According to PBEsol on r²SCAN+rVV10 geometries, a free-standing (001) slab of tetragonal (P42/nmc) HfO₂ with 6 cation layers (indexed with a = 3.6 Å, b = 3.6 Å, c = 5.2 Å, coverage of 2 H₂O per 25 Å² on each surface) (remark: the same calculation in r2SCAN+rVV10 missed its lab check; the film left that phase as it relaxed, and what it became depends on the search) has an average adsorption energy E_ads per H₂O molecule, referenced to the clean slab (negative if favourable) of -1.543 eV.